ZrVTe4 (P2/m), sheet, 1 layer by HSE06+D3(BJ) → largest atomic spin magnetic moment 1.938 μB
CoV2BaO8(10-10) surface (P-3, No. 147), 4.5 Å thick by LDA → largest atomic spin magnetic moment 0.745 μB
MnAs2F12 (P-1, No. 2), isolated sheet, 1 layer thick by rVV10 → largest atomic spin magnetic moment 4.339 μB
UPO4Cl (Cmcm, No. 63) by GGA-PBEsol → largest atomic spin magnetic moment 1.641 μB
Ga14PbAl10N25 (P1) by GGA-PBEsol → largest atomic spin magnetic moment 0.156 μB
VMo2Se6 (Cm, No. 8), isolated sheet, 2-layer stack by HSE → largest atomic spin magnetic moment 1.331 μB
BaSrUCoO6 (F-43m) by GAM → largest atomic spin magnetic moment 2.586 μB
MnTe2 (P-3m1, No. 164), Ti_{Mn} defect, site fraction 1/9 by HSE → largest atomic spin magnetic moment 4.016 μB
YbVO4 (I41/amd), Ti substituting for Yb, 1 in 6 by HSE → largest atomic spin magnetic moment 0.988 μB
OsCrKO6(11-20) surface (P312, No. 149), 10.2 Å thick by HSEsol (remark: not the ground state) → largest atomic spin magnetic moment 2.070 μB
ReSrF6(0 0 1) surface (Fm-3m, No. 225), 13.0 Å thick by HSE → largest atomic spin magnetic moment 1.805 μB
VMgO2 (C2/m, No. 12) by r2SCAN+rVV10 → largest atomic spin magnetic moment 2.264 μB